Computed values

[PBEsol on r2SCAN geometries] an extra In atom in amorphous Ru50Ta50, relaxed from the largest voids, mean over sites (remark: not checked against measurements; a learned potential made the glass; some hops don't start from their lowest state): saddle-point solution energy of the lowest-barrier hop vs. bulk In = 2.65 eV
[r2SCAN meta-GGA] amorphous Cu₅₀Zr₅₀ with one added Cu atom, inserted into the largest voids, then relaxed, average over sites (remark: not checked against measurements; a learned potential made the glass; other atoms move most in some hops): saddle-point solution energy of the lowest-barrier hop vs. bulk Cu = 0.74 eV
[PBEsol on r2SCAN geometries] amorphous Ru₅₀Ta₅₀ with one added Rh atom, inserted into the largest voids, then relaxed, average over sites (remark: not checked against measurements; a learned potential made the glass; other atoms move most in some hops): saddle-point solution energy of the lowest-barrier hop vs. bulk Rh = 0.87 eV
[RPBE on r2SCAN geometries] amorphous Pd₈₀Si₂₀ with one added Mo atom, inserted into the largest voids, then relaxed, average over sites (remark: not checked against measurements; a learned potential made the glass; the electronic state varies in some hops): saddle-point solution energy of the lowest-barrier hop vs. bulk Mo = 2.23 eV
[PBEsol on r2SCAN geometries] amorphous Ru₇₂B₂₈ with one added Al atom, inserted into the largest voids, then relaxed, average over sites (remark: not checked against measurements; a learned potential made the glass; other atoms move most in some hops): saddle-point solution energy of the lowest-barrier hop vs. bulk Al = 1.86 eV
[r2SCAN meta-GGA] an extra W atom in amorphous Ru50Ta50, relaxed from the largest voids, mean over sites (remark: not checked against measurements; a learned potential made the glass; some hops end in hardly any well): saddle-point solution energy of the lowest-barrier hop vs. bulk W = 2.66 eV
[r2SCAN meta-GGA] amorphous Ru₅₀Ti₅₀ with one added Cu atom, inserted into the largest voids, then relaxed, average over sites (remark: not checked against measurements; a learned potential made the glass; some hops don't start from their lowest state; the glass settled further at some sites): saddle-point solution energy of the lowest-barrier hop vs. bulk Cu = 1.26 eV
[PBEsol on r2SCAN geometries] an extra Al atom in amorphous Zr61Ni39, relaxed from the largest voids, mean over sites (remark: not checked against measurements; a learned potential made the glass; other atoms move most in some hops): saddle-point solution energy of the lowest-barrier hop vs. bulk Al = 0.36 eV
[RPBE on r2SCAN geometries] amorphous Pd₈₀Si₂₀ with one added Ru atom, inserted into the largest voids, then relaxed, average over sites (remark: not checked against measurements; a learned potential made the glass; other atoms move most in some hops; the electronic state varies in some hops): saddle-point solution energy of the lowest-barrier hop vs. bulk Ru = 2.43 eV
[r2SCAN meta-GGA] amorphous Pd₈₀Si₂₀ with one added Al atom, inserted into the largest voids, then relaxed, average over sites (remark: not checked against measurements; a learned potential made the glass; other atoms move most in some hops): saddle-point solution energy of the lowest-barrier hop vs. bulk Al = -0.73 eV
[PBEsol on r2SCAN geometries] an extra Al atom in amorphous Cu50Zr50, relaxed from the largest voids, mean over sites (remark: not checked against measurements; a learned potential made the glass; other atoms move most in some hops): saddle-point solution energy of the lowest-barrier hop vs. bulk Al = 0.47 eV
[PBEsol on r2SCAN geometries] amorphous Ru₅₀Zr₅₀ with one added Mo atom, inserted into the largest voids, then relaxed, average over sites (remark: not checked against measurements; a learned potential made the glass; some hops end in hardly any well; other atoms move most in some hops; some hops don't start from their lowest state): saddle-point solution energy of the lowest-barrier hop vs. bulk Mo = 1.90 eV
[PBEsol on r2SCAN geometries] amorphous Ru₅₀Ta₅₀ with one added Pd atom, inserted into the largest voids, then relaxed, average over sites (remark: not checked against measurements; a learned potential made the glass; other atoms move most in some hops): saddle-point solution energy of the lowest-barrier hop vs. bulk Pd = 1.09 eV
[RPBE on r2SCAN geometries] amorphous Ni₆₀Nb₄₀ with one added Mo atom, inserted into the largest voids, then relaxed, average over sites (remark: not checked against measurements; a learned potential made the glass; some hops end in hardly any well): saddle-point solution energy of the lowest-barrier hop vs. bulk Mo = 2.26 eV
[PBEsol on r2SCAN geometries] an extra Ta atom in amorphous Cu50Ta50, relaxed from the largest voids, mean over sites (remark: not checked against measurements; a learned potential made the glass; other atoms move most in some hops): saddle-point solution energy of the lowest-barrier hop vs. bulk Ta = 2.24 eV
[PBEsol on r2SCAN geometries] amorphous Pd₇₈Cu₆Si₁₆ with one added Pt atom, inserted into the largest voids, then relaxed, average over sites (remark: not checked against measurements; a learned potential made the glass; other atoms move most in some hops): saddle-point solution energy of the lowest-barrier hop vs. bulk Pt = 1.12 eV
[r2SCAN meta-GGA] amorphous Ru₈₀P₂₀ with one added Cu atom, inserted into the largest voids, then relaxed, average over sites (remark: not checked against measurements; a learned potential made the glass; other atoms move most in some hops): saddle-point solution energy of the lowest-barrier hop vs. bulk Cu = 1.88 eV
[PBEsol on r2SCAN geometries] amorphous Ni₅₀Ta₅₀ with one added Cu atom, inserted into the largest voids, then relaxed, average over sites (remark: not checked against measurements; a learned potential made the glass; other atoms move most in some hops): saddle-point solution energy of the lowest-barrier hop vs. bulk Cu = 2.21 eV
[PBEsol on r2SCAN geometries] amorphous Cu₅₀Zr₅₀ with one added Ir atom, inserted into the largest voids, then relaxed, average over sites (remark: not checked against measurements; a learned potential made the glass; some hops end in hardly any well; other atoms move most in some hops): saddle-point solution energy of the lowest-barrier hop vs. bulk Ir = -0.58 eV
[RPBE on r2SCAN geometries] amorphous Ru₈₀P₂₀ with one added W atom, inserted into the largest voids, then relaxed, average over sites (remark: not checked against measurements; a learned potential made the glass; some hops don't start from their lowest state): saddle-point solution energy of the lowest-barrier hop vs. bulk W = 1.87 eV
[RPBE on r2SCAN geometries] an extra Cu atom in amorphous Ni60Nb40, relaxed from the largest voids, mean over sites (remark: not checked against measurements; a learned potential made the glass; other atoms move most in some hops): saddle-point solution energy of the lowest-barrier hop vs. bulk Cu = 1.75 eV
[PBEsol on r2SCAN geometries] amorphous Ru₅₀Ta₅₀ with one added Sn atom, inserted into the largest voids, then relaxed, average over sites (remark: not checked against measurements; a learned potential made the glass; other atoms move most in some hops; some hops end in hardly any well): saddle-point solution energy of the lowest-barrier hop vs. bulk Sn = 2.12 eV
[PBEsol on r2SCAN geometries] amorphous Ru₅₀Ta₅₀ with one added Zr atom, inserted into the largest voids, then relaxed, average over sites (remark: not checked against measurements; a learned potential made the glass; some hops end in hardly any well): saddle-point solution energy of the lowest-barrier hop vs. bulk Zr = 2.10 eV